Simulation summary

Y2O2(O2) (C2/m, no. 12); Boltzmann equation in r2SCAN; fraction of the phonon thermal conductivity carried by interband tunneling at room temperature (r2SCAN BTE): 1.12 %; κph anisotropy (most conductive over least conductive direction) at room temperature in r2SCAN: 1.21; lattice thermal conductivity along the least conductive direction at room temperature (r2SCAN): 15.47 W/(m K); mean fractional phonon linewidth ⟨Γ/ω⟩ at room temperature from r²SCAN: 1.2 %; directionally averaged lattice thermal conductivity κL at room temperature from the r2SCAN phonon BTE: 17.48 W/(m K)
rock-salt barium telluride (Fm-3m, no. 225); Boltzmann equation in r2SCAN; fraction of the phonon thermal conductivity carried by interband tunneling at room temperature (r2SCAN BTE): 1.00 %; max-to-min anisotropy ratio of the phonon thermal conductivity at room temperature from r²SCAN BTE calculations: 1.00; lattice thermal conductivity along the least conductive direction at room temperature (BTE, r2SCAN): 8.36 W/(m K); mean fractional phonon linewidth ⟨Γ/ω⟩ at room temperature from r²SCAN: 1.0 %; directionally averaged lattice thermal conductivity κL at room temperature from the r2SCAN phonon BTE: 8.36 W/(m K)
Sc4SeS5 (C2/m, no. 12); Boltzmann equation in r2SCAN; fraction of the phonon thermal conductivity carried by interband tunneling at room temperature (r2SCAN BTE): 3.89 %; κph anisotropy (most conductive over least conductive direction) at room temperature in r2SCAN: 3.07; lattice thermal conductivity along the least conductive direction at room temperature (r2SCAN): 2.70 W/(m K); mean fractional phonon linewidth ⟨Γ/ω⟩ at room temperature from r²SCAN: 1.4 %; directionally averaged lattice thermal conductivity κL at room temperature from the r2SCAN phonon BTE: 5.23 W/(m K)
Be2Sn2As3P (C2, no. 5); Boltzmann equation in r2SCAN+rVV10; fraction of the phonon thermal conductivity carried by interband tunneling at room temperature (r2SCAN BTE): 0.12 %; max-to-min anisotropy ratio of the phonon thermal conductivity at room temperature from r²SCAN BTE calculations: 1.06; lattice thermal conductivity along the least conductive direction at room temperature (BTE, r2SCAN): 24.06 W/(m K); average relative linewidth ⟨Γ/ω⟩ at room temperature from the r2SCAN phonon Boltzmann equation: 0.40 %; isotropically averaged lattice contribution to the thermal conductivity at room temperature (vdW-corrected r2SCAN): 25.0 W/(m K)